Computed values

Formula	Space group	System	Method	Remark	Result
Al3GeLa	I4mm	-	OFR2	-	DOS near EF (about ±0.2 eV) 0.347 states/eV per atom
Cu3InO2	R-3m	-	DFT-r2SCAN	-	DOS near EF (about ±0.2 eV) 0.056 states/eV per atom; Hill-averaged shear modulus GH 9.20 GPa; VRH-averaged elastic modulus E 26.17 GPa; C11 72.92 GPa; C12 39.72 GPa; C13 49.36 GPa
LuNi4Sn	F-43m	-	DFT-PBEsol	-	DOS near EF (about ±0.2 eV) 0.846 states/eV per atom; polarization-averaged intraband plasma energy 2.873 eV; ρ0λ averaged over transport directions 17.13 10⁻¹⁶ Ω m²
Ga5PdSc	P4/mmm	-	MS1	-	DOS near EF (about ±0.2 eV) 0.327 states/eV per atom
CaPtMnSi2	I-4m2	-	DFT-r2SCAN	-	DOS near EF (about ±0.2 eV) 0.398 states/eV per atom; spin polarization near EF 28.99 %; maximum local spin moment 3.572 Bohr magnetons
GePV	P4/nmm	using the TaGeP cell parameters	DFT-r2SCAN	-	DOS near EF (about ±0.2 eV) 0.338 states/eV per atom
C3SiTaTi	P3m1	-	DFT (LDA)	-	DOS near EF (about ±0.2 eV) 0.497 states/eV per atom
Nb2CrMn	Fm-3m	+2% uniaxial strain along [001], other dimensions held	DFT-r2SCAN	-	DOS near EF (about ±0.2 eV) 0.834 states/eV per atom; Fermi velocity averaged over the Fermi surface 3.912 10⁵ m/s; strain-induced change in total energy 7.017 meV per atom; uniaxial stress σ (positive in tension) 7.631 GPa
Al2BaCdSi	Imm2	-	SCAN+rVV10	-	DOS near EF (about ±0.2 eV) 0.231 states/eV per atom
HfTaB4	P6/mmm	-	DFT-PBEsol	-	DOS near EF (about ±0.2 eV) 0.207 states/eV per atom; polarization-averaged intraband plasma energy 7.363 eV; Drude ħω_p (ab-plane component) 7.533 eV; c-axis Drude plasma frequency 7.011 eV; ρ0λ averaged over transport directions 8.924 10⁻¹⁶ Ω m²; in-plane ρ0 × λ (⊥ c) 8.568 10⁻¹⁶ Ω m²
Al3Pt	P-3m1	-	WC	-	DOS near EF (about ±0.2 eV) 0.351 states/eV per atom; Fermi velocity averaged over the Fermi surface 6.975 10⁵ m/s
HfN2Zr3	Amm2	using the Zr3TiN2 cell parameters	DFT-PBEsol	-	DOS near EF (about ±0.2 eV) 0.504 states/eV per atom; polarization-averaged intraband plasma energy 4.189 eV; ρ0λ averaged over transport directions 13.05 10⁻¹⁶ Ω m²
BaGeO	R-3m	-	vdW-DF-cx	-	DOS near EF (about ±0.2 eV) 0.435 states/eV per atom
AuPd4Sn	C2/m	under uniaxial strain of -0.75% in the [001] direction	DFT-r2SCAN	-	DOS near EF (about ±0.2 eV) 0.382 states/eV per atom; strain-induced change in total energy 0.287 meV per atom; uniaxial stress σ (positive in tension) -0.799 GPa
Si5C	I-4m2	-	SCAN	-	DOS near EF (about ±0.2 eV) 0.032 states/eV per atom
LaAuPd2	R3m	-	revTPSS	-	DOS near EF (about ±0.2 eV) 0.526 states/eV per atom; Fermi velocity averaged over the Fermi surface 4.477 10⁵ m/s
Pt2SiTi3	P4/mmm	-	HSEsol	-	DOS near EF (about ±0.2 eV) 0.574 states/eV per atom; Hill-averaged shear modulus GH 84.14 GPa; VRH-averaged elastic modulus E 222.2 GPa; C11 330.1 GPa; C12 139.1 GPa; C13 140.3 GPa
GaPt2SiZn4	P-6m2	-	r²SCAN+rVV10+SOC	-	DOS near EF (about ±0.2 eV) 0.146 states/eV per atom
As2Cu2Y	P-3m1	-	WC	-	DOS near EF (about ±0.2 eV) 0.457 states/eV per atom
La2PtSi3	Imm2	-	TM	-	DOS near EF (about ±0.2 eV) 0.449 states/eV per atom
Au3W	P6_3/mmc	-	rev-vdW-DF2	-	DOS near EF (about ±0.2 eV) 0.907 states/eV per atom
CuGeSr	P6_3/mmc	(11-20)-plane biaxial strain: +1.6%	BEEF-vdW	-	DOS near EF (about ±0.2 eV) 0.806 states/eV per atom; strain-induced change in total energy 2.797 meV per atom; direction-averaged in-plane stress σip (positive for tension) 1.258 GPa
CMoN3Zr3	Amm2	-	DFT-HSE06	doubtful: the k-mesh, or the interpolation on it, may be too coarse	DOS near EF (about ±0.2 eV) 0.244 states/eV per atom
TaGeP	P4/nmm	-	revTPSS	-	DOS near EF (about ±0.2 eV) 0.239 states/eV per atom
CGe6Si	P3m1	-	DFT-PBEsol	-	DOS near EF (about ±0.2 eV) 0.127 states/eV per atom
AgHf3	P4/mmm	-	DFT-r2SCAN	-	DOS near EF (about ±0.2 eV) 0.799 states/eV per atom; polarization-averaged intraband plasma energy 3.165 eV; Drude ħω_p (ab-plane component) 3.368 eV; c-axis Drude plasma frequency 2.715 eV; ρ0λ averaged over transport directions 17.69 10⁻¹⁶ Ω m²; in-plane ρ0 × λ (⊥ c) 15.40 10⁻¹⁶ Ω m²
Sc2Mn3Ir	R-3m	-	PBEsol+SOC	-	DOS near EF (about ±0.2 eV) 1.194 states/eV per atom; maximum local spin moment 0.374 Bohr magnetons; maximum absolute local orbital moment 0.014 Bohr magnetons
C3Cr2Ti2	C2/m	-	optB86b-vdW	-	DOS near EF (about ±0.2 eV) 0.677 states/eV per atom
Rh2NiGe	P4/mmm	-	DFT-r2SCAN	-	DOS near EF (about ±0.2 eV) 0.960 states/eV per atom; Fermi velocity averaged over the Fermi surface 2.937 10⁵ m/s
HgW8	I4/mmm	under uniaxial strain of +1.2% in the [001] direction	SG4	-	DOS near EF (about ±0.2 eV) 0.750 states/eV per atom; strain-induced change in total energy 2.207 meV per atom; uniaxial stress σ (positive in tension) 3.674 GPa
PtZn2	I4/mmm	on the lattice of PtAu2	DFT-r2SCAN	-	DOS near EF (about ±0.2 eV) 0.332 states/eV per atom; polarization-averaged intraband plasma energy 7.340 eV; Drude ħω_p (ab-plane component) 6.449 eV; c-axis Drude plasma frequency 8.857 eV; ρ0λ averaged over transport directions 10.16 10⁻¹⁶ Ω m²; in-plane ρ0 × λ (⊥ c) 12.37 10⁻¹⁶ Ω m²
Ag3Hg2	C2/m	-	vdW-DF-cx	-	DOS near EF (about ±0.2 eV) 0.246 states/eV per atom